DFT (LDA) predicts that In4AlAs2Sb3 (space group R3m) has a cell volume per atom of 30 Å³/atom.